Simulation summary

According to PW6B95-D3(BJ)//ωB97X-D3(BJ), the gas-phase abstraction Sc(acac)3 + CH3 → Sc(CH3C(O)CHC(CH2)O)(acac)2 + CH4 (acac: acetylacetonate) (remark: the same calculation in ωB97M-V missed its lab check on transition metals' reaction enthalpies) has a reaction enthalpy at 298 K of -53.3 kJ/mol.
According to PBEsol ΔSCF on HSE06 geometries, a Si atom (bonded to 4 Si at 2.35 to 2.63 Å; 2.1 Å from the defect's centre; 1.0 Å into the Si0.5Ge0.5 from the interface) at a Si vacancy (charge -2; 2.1 Å into the Si0.5Ge0.5 from the interface) in a stack of fully strained Si0.5Ge0.5 on Si(001) (remark: atoms' shifts narrowly missed their lab check; one small model of the interface; the frozen core made Si's shifts 12% too large in test molecules) has a core-level Si 2p binding-energy shift (relative to the same atom without the defect) of -0.63 eV, an initial-state part of the Si 2p shift (relative to the same atom without the defect) of -0.41 eV and a final-state (screening) part of the Si 2p shift (relative to the same atom without the defect) of -0.22 eV.
According to HSE06 ΔSCF on r2SCAN+rVV10 geometries, a C atom (bonded to 3 H and N; one of 8 alike) of intact adsorbed Hf(NMe2)4 on hydroxylated m-ZrO2(-111) at a bridging OH coverage of 4.5 nm⁻² (coverage 0.75 per nm²) (remark: its lab check passed, but had no case like this; a bond of the surface opens) has a core-level C 1s binding energy (from the vacuum level of the adsorbate-free surface, calibrated to one measured line) of 289.87 eV.
At the PBEsol on HSE06 geometries level, the Ca_{Hf}-C_{O} complex in monoclinic hafnia (P21/c, no. 14) (charge -1, spin 1/2, on the O site with 3 Hf at a mean 2.08 Å, about C1 symmetry, nucleus: O with 3 Hf at 2.05 to 2.09 Å, 2.76 Å from the atom with the most spin) shows an isotropic ¹⁷O hyperfine coupling a of -10.6 MHz, an axial ¹⁷O hyperfine coupling b (A∥ = a + 2b) of -5.09 MHz and a net spin on the atom (in its Voronoi cell) of 0.034 electrons.
At the r2SCAN level, an O atom (bonded to 2 In and 2 Zn; 3.14 Å from the defect) at an O vacancy with one H 3.3 Å away (charge -1; as H on metal; the missing O was bonded to 3 In and 1 Zn; the metals nearest to the vacant site are In at 1.8 Å, In at 1.9 Å, In at 2.0 Å, In at 3.4 Å and In at 3.5 Å) in amorphous indium-zinc oxide (2:1 In:Zn) (remark: not checked against measurements; a learned potential made the glass; metals trap two of the electrons, and in HSE06 such forms are almost never as stable as charge +1; without the cell's charged background, about 0.2 eV higher per unit of positive charge; with the core hole its sign may differ) shows an initial-state O 1s binding-energy shift (relative to its element's mean in the defect-free film) of 0.08 eV and an initial-state O 1s binding-energy shift (relative to the same atom without the defect) of 0.24 eV.
According to PBEsol, the band of the O-H stretch of hydrogen-bonded OH bonded to Si (one mode per cell) at the reacting site before the step O-H* + O-Hf(OMe)3* → (O)2Hf(OMe)2* + MeOH (earlier: Hf(OMe)4 monomer binds at O-H and loses OMe as MeOH) on a-SiO2 with 4.1 surface OH sites per nm² (1.5 nm² cell) (remark: not checked against measurements; one small patch, and a learned potential made the glass; rough, from few k-points) has an infrared intensity (per cell, summed over both in-plane directions) of 1800 km/mol.
At the r2SCAN level, an In atom (neighbours O at 2.08, 2.21, 2.24 and 2.27 Å; H at 1.79 Å; nearest metal In at 3.31 Å; 1.79 Å from the defect) at an O vacancy holding one H (charge +1; as H on metal; the missing O was bonded to 3 In and 1 Zn; nearest metals In at 2.0 Å, Zn at 2.3 Å, In at 2.4 Å, In at 2.5 Å and Zn at 2.8 Å) in amorphous In-Ga-Zn oxide (In:Ga:Zn = 2:1:3) (remark: such values missed their lab check, which had only other elements; a learned potential made the glass) shows a quadrupole coupling C_Q of ¹¹⁵In of -414 MHz and a field-gradient asymmetry η of 0.27.
According to r2SCAN ΔSCF on r2SCAN+rVV10 geometries, a C atom (bonded to 3 C and Hf; one of 2 alike) of intact adsorbed Hf(MeCp)2Me(OMe) on amorphous Al2O3 surface with OH at an areal density of 7.2 nm⁻² (coverage 0.45 per nm²) (remark: not checked against measurements; one small patch, and a learned potential made the glass; the surface is metastable, as it has a lower form; a bond of the surface opens) has a core-level C 1s binding-energy shift (relative to C bonded to 3 C and Hf in gaseous Hf(MeCp)2Me(OMe)) of -0.42 eV, an initial-state part of the C 1s shift (relative to C bonded to 3 C and Hf in gaseous Hf(MeCp)2Me(OMe)) of 0.24 eV and a final-state (screening) part of the C 1s shift (relative to C bonded to 3 C and Hf in gaseous Hf(MeCp)2Me(OMe)) of -0.66 eV.
According to PBEsol on HSE06 geometries, a Ni_{C} center in carbon (C) (Fd-3m, no. 227) (charge -1, spin 3/2, about Td symmetry, nucleus: C with 4 C at 1.52 to 1.54 Å, 5.05 Å from the atom with the most spin, mean of 12 alike) has an isotropic ¹³C hyperfine coupling a of 1.20 MHz, an axial ¹³C hyperfine coupling b (A∥ = a + 2b) of 0.33 MHz and a net spin on the atom (in its Voronoi cell) of 0.005 electrons.
At the rev-vdW-DF2//r2SCAN+rVV10 level, the reaction Hf(hfac)* + F* + Hhfac(g) → Hf(hfac)2* + HF(g) at a top Hf atom (originally bonded to 6 F) on (-111) HfF4 surface (1.78 nm² cell) (remark: not checked against measurements) shows a reaction energy of the ligand's uptake of -0.20 eV.
According to PBE0-D3(BJ)/SMD//B3LYP-D4, the reaction of H2O with Si(OH)3(OGeF3) in water to give Si(OH)4 and GeF3(OH) (undissociated molecules at 1 mol/L in pure water, no explicit solvent) (remark: checked against only a few measurements) has a Gibbs energy of reaction at 25 °C of -10.7 kJ/mol.
At the r2SCAN level, a Ga atom (neighbours O at 1.79, 1.87 and 1.96 Å; nearest metal Zn at 2.92 Å; 3.05 Å from the defect) with the most spin in its sphere at an O vacancy holding one H (charge 0; as H on metal; the missing O was bonded to 3 In and 1 Zn; nearest metals Zn at 1.8 Å, In at 2.2 Å, In at 2.4 Å, In at 2.6 Å and Zn at 3.0 Å) in amorphous InGaZnO4 (a-InGaZnO4) (remark: a learned potential made the glass; it may ionize in a larger cell; this form is never the stable one in HSE06) shows a net s spin on the atom (in its PAW sphere) of 0.130 electrons, a net p spin on the atom (in its PAW sphere) of 0.108 electrons and a net d spin on the atom (in its PAW sphere) of 0.006 electrons.
At the HSE06 level, interstitial Ge in cubic Sc2O3 (Ia-3) (in the lowest form on its migration path) (remark: not checked against measurements) shows a relaxation volume (charge +4, Fermi level at the valence band top) of 12.7 Å³ and a relaxation volume (charge +4, Fermi level at the conduction band bottom) of 18.0 Å³.
At the r2SCAN level, a Ga atom (bonded to 4 O; 2.92 Å from the defect) at interstitial H (charge +1; as a hydroxyl; nearest metals Zn at 2.3 Å, Zn at 2.3 Å, Zn at 2.4 Å, Zn at 2.6 Å and Zn at 2.9 Å) in amorphous gallium-zinc oxide (1:5 Ga:Zn) (remark: not checked against measurements; a learned potential made the glass; without the cell's charged background, about 0.2 eV higher per unit of positive charge; with the core hole its sign may differ) shows an initial-state Ga 1s binding-energy shift (relative to its element's mean in the defect-free film) of 0.03 eV and an initial-state Ga 1s binding-energy shift (relative to the same atom without the defect) of 0.26 eV.
At the RPBE ΔSCF on r2SCAN+rVV10 geometries level, a Zn atom (bonded to 2 C, and to 4 W of the surface) of intact adsorbed ZnEt2 on W(110) (clean surface) (coverage 0.88 per nm²) (remark: its lab check passed, but had no case like this; its calibration, in a metal, may not carry over; at best metastable, as a reacted form is lower) shows a core-level Zn 2p3/2 binding energy (from the Fermi level, calibrated to one measured line) of 1021.17 eV.
At the r2SCAN+rVV10 level, the band of the Si-Si stretch of Si bonded to two Si (mixed with the motion of the slab's own bonds; one mode per cell) at the reacting site after the step SiH2* → Si* + H2(g) (bridging the two atoms of one dimer (Si and Si)) on otherwise bare Si(001)-2×1 (2.4 nm² cell) (remark: the product may have lower forms) shows a share of the named motion in the band of 78 %.
At the PBEsol level, Hf randomly substituted for Ti in titanium disilicide (TiSi2) (Fddd, no. 70) (24.8 per 100 lattice sites, or 74% of the Ti sites) shows a density of states at the Fermi level of 0.33 states/(eV atom).
According to binary-encounter-Bethe (BEB) theory on G0W0 levels//ωB97X-D3(BJ), gaseous SiCl2(PMe3) (name: dichloro(trimethylphosphine)silicon) (remark: not checked against measurements) has an electron-impact ionization rate coefficient (Maxwellian electrons, kT = 2 eV) of 1.1e-15 m³/s, an electron-impact ionization rate coefficient (Maxwellian electrons, kT = 3 eV) of 7.1e-15 m³/s, an electron-impact ionization rate coefficient (Maxwellian electrons, kT = 5 eV) of 4e-14 m³/s and an electron-impact ionization rate coefficient (Maxwellian electrons, kT = 10 eV) of 1.9e-13 m³/s.
According to HSE06//r2SCAN+rVV10, Ge(110), with one H on each top Ge atom, after adsorbing 0.7 HF per nm² (1.36 nm² cell) (remark: a rebuilt layer, which a real surface needn't reach; r2SCAN+rVV10 missed its lab check on level shifts) has a shift of the vacuum level from the unmodified surface (against the potential deep in the slab) of 0.45 eV.
According to DD-PBE0 on HSE06 geometries, the Li_{Al}-Ga_{Al} complex in aluminum nitride (AlN) (charge -1, spin 1/2, about Cs symmetry, nucleus: N with 3 Al at 1.82 to 1.84 Å and 1 Li at 1.95 Å, 3.36 Å from the atom with the most spin) has an isotropic ¹⁴N hyperfine coupling a of 1.57 MHz, an axial ¹⁴N hyperfine coupling b (A∥ = a + 2b) of 1.24 MHz, a quadrupole coupling eQVzz/h of ¹⁴N of -0.62 MHz and a net spin on the atom (in its Voronoi cell) of 0.022 electrons.
At the HSE06 on r2SCAN geometries level, an In atom (bonded to 5 O; 2.81 Å from the defect) at interstitial H (charge +1; as a hydroxyl; nearest metals Ga at 2.7 Å, In at 2.7 Å, In at 2.8 Å, In at 2.9 Å and In at 3.0 Å) in amorphous multicomponent oxide with In, Ga and Zn cations in a mole ratio of 4:1:1 (remark: such values missed their lab check, which had only other elements; a learned potential made the glass; includes a lasting rearrangement of the glass; the sign means little, as η is near 1) shows a quadrupole coupling C_Q of ¹¹⁵In of 224 MHz.
At the r2SCAN level, a Ga atom (bonded to 4 O; 3.90 Å from the defect) at an O vacancy (charge 0; the missing O was bonded to 1 Ga and 3 Zn; nearest metals Zn at 1.5 Å, Ga at 2.2 Å, Zn at 2.4 Å, Zn at 2.6 Å and Ga at 3.1 Å) in amorphous multicomponent oxide with In, Ga and Zn cations in a mole ratio of 1:3:6 (remark: not checked against measurements; a learned potential made the glass; it may ionize in a larger cell; with the core hole its sign may differ) shows an initial-state Ga 1s binding-energy shift (relative to its element's mean in the defect-free film) of 0.00 eV and an initial-state Ga 1s binding-energy shift (relative to the same atom without the defect) of -0.04 eV.
At the HSE06 level, the Sb_{Sn}-Al_{Sn} complex in cassiterite (tin dioxide) (charge +1, spin 1/2, about C1 symmetry, nucleus: Al with 6 O at 1.85 to 2.12 Å, part of the defect, 2.12 Å from the atom with the most spin) (remark: the isotropic part lacks core polarization) shows an isotropic ²⁷Al hyperfine coupling a of -12.0 MHz and an axial ²⁷Al hyperfine coupling b (A∥ = a + 2b) of 0.92 MHz.
At the LDA on PBEsol geometries level, carbon atoms inserted at random interstitial positions in nickel monoaluminide (NiAl) (Pm-3m, no. 221) (6.1 per 100 lattice sites, begun on the site that a learned potential chose) (remark: the interstitials may not be on their most stable site; many interstitials left their starting site) shows a change in energy per interstitial (if begun instead on the site that a DFT search chose) of -0.03 eV.
At the r2SCAN+rVV10 level, the band of the symmetric Mo-F stretch of F bonded to three Mo (one mode per cell) at the reacting site before the step F* + SiF3* → SiF4 (earlier: SiF4 dissociates at its bond to F) on bare Mo(110) (1.1 nm² cell) shows a mean length of the stretching bonds of 2.188 Å and a Cartesian force constant between the bond's two atoms (along the bond) of 5.5 eV/Å².
According to r2SCAN, a Ga atom (bonded to 4 O; 2.53 Å from the defect) at interstitial H (charge -1; as a hydroxyl; nearest metals Ga at 2.5 Å, Ga at 2.5 Å, Ga at 2.7 Å, Ga at 3.2 Å and Ga at 3.2 Å) in amorphous Ga2O3 (a-Ga2O3) (remark: such values missed their lab check; a learned potential made the glass; metals trap two of the electrons; the sign means little, as η is near 1) has a quadrupole coupling C_Q of ⁷¹Ga of 18.2 MHz and a field-gradient asymmetry η of 0.98.
At the r2SCAN level, ScN (Fm-3m) (in tension along [110], other stresses relaxed) (remark: past the first instability in r2SCAN) shows a transverse strain (perpendicular to the load and to [001], at 7.5% tensile strain) of -0.5 %, a transverse strain (perpendicular to the load and to [001], at 10% tensile strain) of -0.5 %, a transverse strain (perpendicular to the load and to [001], at 12.5% tensile strain) of -0.4 %, a transverse strain (perpendicular to the load and to [001], at 15% tensile strain) of -0.2 %, a transverse strain (perpendicular to the load and to [001], at 17.5% tensile strain) of 0.0 % and a transverse strain (perpendicular to the load and to [001], at 20% tensile strain) of 0.3 %.
According to RPBE, a single Mn adatom at an A step (with a square microfacet) of Ni(111) (remark: the same calculation in r2SCAN+rVV10 missed its lab check on metal adatoms) has an adsorption energy at the step's foot, from the free atom (negative if bound) of -3.583 eV.
At the HSE06 level, Ge on Si's site next to interstitial H in beta-Si3N4 (P63/m) (net spin 1 μB at charge 0 and 0 μB at charge -1) (remark: it has rearranged away from the named sites; one charge is never the lowest (negative U)) shows a mass-weighted displacement ΔQ between the charge states (0/-1) of 2.54 amu^½ Å and a largest displacement of an atom between the charge states (0/-1) of 0.28 Å.
At the LAK on r2SCAN geometries level, an In atom (bonded to 5 O and 1 H; to 5 O without the defect; 1.87 Å from the defect) at interstitial H (charge -1; as H on metal; nearest metals Zn at 1.7 Å, In at 1.9 Å, Zn at 2.2 Å, Zn at 3.3 Å and Zn at 3.3 Å) in amorphous multicomponent oxide with In, Ga and Zn cations in a mole ratio of 5:1:6 (remark: such values missed their lab check, which had only other elements; a learned potential made the glass; usually not the lowest form at this charge) shows a quadrupole coupling C_Q of ¹¹⁵In of 265 MHz.
According to r2SCAN, the O_{i}-C_{i} complex in 4H-silicon carbide (net spin 0 μB at charge +2 and 1 μB at charge +1) has a mass-weighted displacement ΔQ between the charge states (+2/+1) of 0.71 amu^½ Å and a largest displacement of an atom between the charge states (+2/+1) of 0.08 Å.
At the r2SCAN level, a Fe_{i} center in zircon-type ZrSiO4 (in the lowest form on its migration path) (remark: the supercell may bias an open shell's anisotropy; not checked against measurements) shows a lowest principal value of the elastic dipole (positive if it expands the crystal) (charge +3, Fermi level at the valence band top) of 12.1 eV, a middle principal value of the elastic dipole (positive if it expands the crystal) (charge +3, Fermi level at the valence band top) of 13.5 eV and a highest principal value of the elastic dipole (positive if it expands the crystal) (charge +3, Fermi level at the valence band top) of 23.0 eV.